Simulation summary

- orthorhombic MoSeTe in Imm2: LDA mean electron mass 0.61 m_e
- Sc2Mn2PbSi in Imma: GGA-PBEsol bulk modulus 104 GPa